Calculated properties

formula & symmetry & case & theory & defect formation enthalpy ΔH$_f$ [eV] \\
\hline
Ag6 Ba5 & No. 65 & neutral Ba vacancy, μ_Ba at the Ba-rich limit & r²SCAN & 1.64 \\
Ca1 Ga2 Pt4 & No. 139 & neutral Ga vacancy, μ_Ga at the Ga-rich limit & r²SCAN & 2.15 \\
Cu3 Nb2 O8 & No. 2 & neutral O vacancy, μ_O at the O-rich limit & r2SCAN+rVV10 & 3.03 \\
Cs1 Cu3 O2 & No. 164 & neutral O vacancy, μ_O at the O-rich limit & r²SCAN & 3.39 \\
orthorhombic zirconium(IV) nitride & - & neutral N vacancy, μ_N at the N-rich limit & r²SCAN & 2.86 \\
calcite-type titanium borate & - & neutral O vacancy, μ_O at the O-rich limit & r²SCAN & 6.66 \\
Ca5 Pt2 & No. 15 & neutral Pt vacancy, μ_Pt at the Pt-rich limit & r²SCAN & 2.74 \\
Mg1 S5 Zn4 & No. 36 & neutral S vacancy, μ_S at the S-rich limit & r²SCAN & 4.05 \\
Cu1 Pt2 Sr2 & No. 71 & neutral Sr vacancy, μ_Sr at the Sr-rich limit & r²SCAN & 2.32 \\
C3 Si2 Ti5 & No. 166 & neutral Si vacancy, μ_Si at the Si-rich limit & r²SCAN & 2.06 \\
Ni3V2O8 & Cmce & neutral O vacancy, O-rich & r²SCAN & 4.47 \\
zinc telluride (ZnTe) & - & neutral Zn vacancy, μ_Zn at the Zn-rich limit & r2SCAN+rVV10 & 2.51 \\
Hf1 O6 Sn2 & No. 58 & neutral O vacancy, μ_O at the O-rich limit & r²SCAN & 4.68 \\
HfGeTe3 & Pnma & neutral Te vacancy, Te-rich & r2SCAN+rVV10 & 2.27 \\
Al2 La1 Pt3 & No. 191 & neutral Al vacancy, μ_Al at the Al-rich limit & r²SCAN & 1.88 \\
SnMoO4 & Cmmm & neutral O vacancy, O-rich & r²SCAN & 4.40 \\